Computed values

* monoclinic Bi2Au2Pd (C2/m): DFT-r2SCAN interband ε2 (3 eV) 14, interband ε2 (5 eV) 6.1
* NiIrZn2 (P4/mmm): DFT-r2SCAN interband ε2 (0.5 eV) 26, interband ε2 (0.75 eV) 26, interband ε2 (1 eV) 24, interband ε2 (1.25 eV) 24, interband ε2 (1.5 eV) 26, interband ε2 (2 eV) 22